Calculated properties

HSE run on Cd2ZnSSe2(110) (Cmc21, no. 36), t_film = 18.6 Å finished: γ_surf = 0.7 J m-2
r²SCAN run on RbIrTe2 (R-3m, no. 166) (remark: doubtful) finished: hole effective mass (harmonic mean over directions) = 1.110 m0